Hg substituting for In in Ag6InSn (Pmm2) (1 in 4) was studied in AM05, where its D(E) averaged from about 0.4 eV below to about 0.4 eV above EF equals 0.312 states/eV per atom.
Within rev-vdW-DF2, a neutral Mo antisite on the Se site (next to 3 Mo) in MoNbSe₄ (P-6m2, #187) (24-atom simulation cell) is found to have a D(E) averaged from about 0.4 eV below to about 0.4 eV above EF of 0.571 states/eV per atom.
Within PW91, a Te dopant on a Sb site in Mn₂CuAgSb₂ (P-4m2, #115) (substituted fraction x = 1/8) is found to have a D(E) averaged from about 0.4 eV below to about 0.4 eV above EF of 0.509 states/eV per atom, a degree of spin polarisation around EF of -1.81 %, a total magnetization of the cell of 0.661 Bohr magnetons and a highest spin moment of any atom of 3.932 Bohr magnetons.
MoNbSe₃Te (P3m1, #156) was studied in r2SCAN+rVV10, where its D(E) averaged from about 0.4 eV below to about 0.4 eV above EF equals 0.443 states/eV per atom.